DFT results

Calculations on an isolated pair of neutral Nb and Re atoms (lowest electronic state found, relative to the separate atoms) with scalar-relativistic ωB97M-V (remark: not checked against measurements; lacks spin-orbit coupling, which matters here) yield a two-body interaction energy at 1.8 Å separation of -1.763 eV and a two-body interaction energy at 2 Å separation of -2.840 eV.

With scalar-relativistic r2SCAN, we obtain for a neutral Na atom interacting with a neutral Cd atom in vacuum (lowest electronic state found, relative to the separate atoms) (remark: not checked against measurements) a two-body interaction energy at 0.2 Å separation of 9632.7 eV, a two-body interaction energy at 0.25 Å separation of 5918.8 eV, a two-body interaction energy at 0.3 Å separation of 3890.2 eV, a two-body interaction energy at 0.35 Å separation of 2708.6 eV, a two-body interaction energy at 0.4 Å separation of 1946.8 eV and a two-body interaction energy at 0.45 Å separation of 1409.5 eV.

With scalar-relativistic LDA, we obtain for a neutral Mg atom interacting with a neutral P atom in vacuum (lowest electronic state found, relative to the separate atoms) (remark: not checked against measurements) a two-body interaction energy at 0.125 Å separation of 9264.5 eV, a two-body interaction energy at 0.15 Å separation of 6826.0 eV, a two-body interaction energy at 0.2 Å separation of 4015.6 eV, a two-body interaction energy at 0.25 Å separation of 2524.5 eV, a two-body interaction energy at 0.3 Å separation of 1679.3 eV and a two-body interaction energy at 0.35 Å separation of 1177.7 eV.

With scalar-relativistic r2SCAN, we obtain for a neutral C atom interacting with a neutral Y atom in vacuum (lowest electronic state found, relative to the separate atoms) (remark: not checked against measurements) a two-body interaction energy at 1.5 Å separation of -0.848 eV and a two-body interaction energy at 1.6 Å separation of -2.323 eV.

Calculations on a neutral N atom interacting with a neutral Zr atom in vacuum (lowest electronic state found, relative to the separate atoms) with scalar-relativistic r2SCAN (remark: not checked against measurements; r2SCAN's free Zr atom has a configuration that isn't the lowest in CCSD(T)) yield a two-body interaction energy at 1.4 Å separation of -2.701 eV and a two-body interaction energy at 1.5 Å separation of -4.696 eV.

Calculations on a neutral Be atom interacting with a neutral Mg atom in vacuum (lowest electronic state found, relative to the separate atoms) with scalar-relativistic ωB97M-V (remark: not checked against measurements) yield a two-body interaction energy at 2 Å separation of 1.744 eV, a two-body interaction energy at 2.2 Å separation of 0.925 eV, a two-body interaction energy at 2.4 Å separation of 0.468 eV and a two-body interaction energy at 2.6 Å separation of 0.218 eV.

With scalar-relativistic ωB97M-V, we obtain for a neutral Be atom interacting with a neutral Cr atom in vacuum (lowest electronic state found, relative to the separate atoms) (remark: not checked against measurements) a two-body interaction energy at 0.07 Å separation of 12038.7 eV, a two-body interaction energy at 0.1 Å separation of 7094.2 eV, a two-body interaction energy at 0.125 Å separation of 4986.7 eV, a two-body interaction energy at 0.15 Å separation of 3682.4 eV, a two-body interaction energy at 0.2 Å separation of 2178.0 eV and a two-body interaction energy at 0.25 Å separation of 1366.9 eV.

With scalar-relativistic PBE0, we obtain for an isolated pair of neutral In and Xe atoms (lowest electronic state found, relative to the separate atoms) (remark: not checked against measurements) a two-body interaction energy at 0.35 Å separation of 9593.5 eV, a two-body interaction energy at 0.4 Å separation of 6711.2 eV, a two-body interaction energy at 0.45 Å separation of 4863.0 eV, a two-body interaction energy at 0.5 Å separation of 3600.6 eV, a two-body interaction energy at 0.6 Å separation of 2034.1 eV and a two-body interaction energy at 0.7 Å separation of 1197.6 eV.

Calculations on a neutral Al atom interacting with a neutral Zn atom in vacuum (lowest electronic state found, relative to the separate atoms) with scalar-relativistic CCSD(T) (remark: not checked against measurements) yield a two-body interaction energy at 1.1 Å separation of 39.15 eV, a two-body interaction energy at 1.2 Å separation of 26.52 eV, a two-body interaction energy at 1.3 Å separation of 18.42 eV, a two-body interaction energy at 1.4 Å separation of 13.01 eV, a two-body interaction energy at 1.5 Å separation of 9.254 eV and a two-body interaction energy at 1.6 Å separation of 6.401 eV.

Calculations on a neutral Lu atom interacting with a neutral Bi atom in vacuum (lowest electronic state found, relative to the separate atoms) with scalar-relativistic CCSD(T) (remark: not checked against measurements; lacks spin-orbit coupling, which matters here) yield a two-body interaction energy at 2 Å separation of 4.285 eV, a two-body interaction energy at 2.2 Å separation of 0.345 eV, a two-body interaction energy at 2.4 Å separation of -1.386 eV and a two-body interaction energy at 2.6 Å separation of -1.929 eV.

Calculations on a neutral B atom interacting with a neutral Cd atom in vacuum (lowest electronic state found, relative to the separate atoms) with scalar-relativistic PBE0 (remark: not checked against measurements) yield a two-body interaction energy at 0.125 Å separation of 10926.0 eV, a two-body interaction energy at 0.15 Å separation of 7946.7 eV, a two-body interaction energy at 0.2 Å separation of 4703.7 eV, a two-body interaction energy at 0.25 Å separation of 2975.9 eV, a two-body interaction energy at 0.3 Å separation of 1955.8 eV and a two-body interaction energy at 0.35 Å separation of 1335.7 eV.

Calculations on a neutral F atom interacting with a neutral Mg atom in vacuum (lowest electronic state found, relative to the separate atoms) with scalar-relativistic r2SCAN (remark: not checked against measurements) yield a two-body interaction energy at 0.9 Å separation of 45.89 eV, a two-body interaction energy at 1 Å separation of 26.15 eV, a two-body interaction energy at 1.1 Å separation of 13.10 eV, a two-body interaction energy at 1.2 Å separation of 5.159 eV, a two-body interaction energy at 1.3 Å separation of 0.455 eV and a two-body interaction energy at 1.4 Å separation of -2.254 eV.

Calculations on a neutral C atom interacting with a neutral Sr atom in vacuum (lowest electronic state found, relative to the separate atoms) with scalar-relativistic CCSD(T) (remark: not checked against measurements) yield a two-body interaction energy at 0.9 Å separation of 69.25 eV, a two-body interaction energy at 1 Å separation of 41.93 eV, a two-body interaction energy at 1.1 Å separation of 25.58 eV, a two-body interaction energy at 1.2 Å separation of 15.84 eV, a two-body interaction energy at 1.3 Å separation of 9.958 eV and a two-body interaction energy at 1.4 Å separation of 6.273 eV.

Calculations on a neutral Ne atom interacting with a neutral Ni atom in vacuum (lowest electronic state found, relative to the separate atoms) with scalar-relativistic CCSD(T) (remark: not checked against measurements; less sure, as one determinant describes the pair poorly) yield a two-body interaction energy at 2 Å separation of 0.610 eV.

Calculations on a neutral Y atom interacting with a neutral Re atom in vacuum (lowest electronic state found, relative to the separate atoms) with scalar-relativistic MP2 (remark: not checked against measurements) yield a two-body interaction energy at 0.7 Å separation of 1013.9 eV, a two-body interaction energy at 0.8 Å separation of 605.6 eV, a two-body interaction energy at 0.9 Å separation of 366.2 eV and a two-body interaction energy at 1 Å separation of 222.7 eV.

With scalar-relativistic LDA, we obtain for a neutral Co atom interacting with a neutral Y atom in vacuum (lowest electronic state found, relative to the separate atoms) (remark: not checked against measurements) a two-body interaction energy at 0.6 Å separation of 943.8 eV, a two-body interaction energy at 0.7 Å separation of 525.4 eV, a two-body interaction energy at 0.8 Å separation of 288.7 eV, a two-body interaction energy at 0.9 Å separation of 163.1 eV, a two-body interaction energy at 1 Å separation of 93.95 eV and a two-body interaction energy at 1.1 Å separation of 53.79 eV.

With scalar-relativistic Hartree-Fock, we obtain for a neutral In atom interacting with a neutral Lu atom in vacuum (lowest electronic state found, relative to the separate atoms) (remark: not checked against measurements) a two-body interaction energy at 0.9 Å separation of 413.4 eV, a two-body interaction energy at 1 Å separation of 260.3 eV, a two-body interaction energy at 1.1 Å separation of 169.4 eV, a two-body interaction energy at 1.2 Å separation of 112.8 eV, a two-body interaction energy at 1.3 Å separation of 76.24 eV and a two-body interaction energy at 1.4 Å separation of 52.17 eV.

Calculations on an isolated pair of neutral Na and Pb atoms (lowest electronic state found, relative to the separate atoms) with scalar-relativistic PBE0 (remark: not checked against measurements; lacks spin-orbit coupling, which matters here) yield a two-body interaction energy at 1.5 Å separation of 15.55 eV, a two-body interaction energy at 1.6 Å separation of 10.69 eV, a two-body interaction energy at 1.8 Å separation of 4.938 eV, a two-body interaction energy at 2 Å separation of 1.961 eV, a two-body interaction energy at 2.2 Å separation of 0.367 eV and a two-body interaction energy at 2.4 Å separation of -0.471 eV.

Calculations on a neutral Mg atom interacting with a neutral Ta atom in vacuum (lowest electronic state found, relative to the separate atoms) with scalar-relativistic Hartree-Fock (remark: not checked against measurements) yield a two-body interaction energy at 0.6 Å separation of 693.5 eV, a two-body interaction energy at 0.7 Å separation of 402.7 eV and a two-body interaction energy at 0.8 Å separation of 250.9 eV.

With scalar-relativistic PBE0, we obtain for a neutral He atom interacting with a neutral Sr atom in vacuum (lowest electronic state found, relative to the separate atoms) (remark: not checked against measurements) a two-body interaction energy at 3.5 Å separation of 0.063 eV and a two-body interaction energy at 3.75 Å separation of 0.036 eV.

With scalar-relativistic LDA, we obtain for a neutral Ar atom interacting with a neutral Ru atom in vacuum (lowest electronic state found, relative to the separate atoms) (remark: not checked against measurements) a two-body interaction energy at 0.6 Å separation of 815.2 eV, a two-body interaction energy at 0.7 Å separation of 493.6 eV, a two-body interaction energy at 0.8 Å separation of 297.3 eV, a two-body interaction energy at 0.9 Å separation of 178.8 eV, a two-body interaction energy at 1 Å separation of 110.8 eV and a two-body interaction energy at 1.1 Å separation of 70.06 eV.

With scalar-relativistic ωB97M-V, we obtain for an isolated pair of neutral Rh and Pt atoms (lowest electronic state found, relative to the separate atoms) (remark: not checked against measurements) a two-body interaction energy at 0.9 Å separation of 420.1 eV and a two-body interaction energy at 1 Å separation of 253.6 eV.

Calculations on an isolated pair of neutral Be and O atoms (lowest electronic state found, relative to the separate atoms) with scalar-relativistic r2SCAN (remark: not checked against measurements) yield a two-body interaction energy at 0.05 Å separation of 6743.2 eV, a two-body interaction energy at 0.07 Å separation of 4335.7 eV, a two-body interaction energy at 0.1 Å separation of 2626.1 eV, a two-body interaction energy at 0.125 Å separation of 1869.8 eV, a two-body interaction energy at 0.15 Å separation of 1385.8 eV and a two-body interaction energy at 0.2 Å separation of 817.5 eV.

Calculations on a neutral La atom interacting with a neutral Hg atom in vacuum (lowest electronic state found, relative to the separate atoms) with scalar-relativistic Hartree-Fock (remark: not checked against measurements) yield a two-body interaction energy at 0.9 Å separation of 586.2 eV, a two-body interaction energy at 1 Å separation of 369.1 eV, a two-body interaction energy at 1.1 Å separation of 236.2 eV, a two-body interaction energy at 1.2 Å separation of 154.3 eV, a two-body interaction energy at 1.3 Å separation of 103.0 eV and a two-body interaction energy at 1.4 Å separation of 69.99 eV.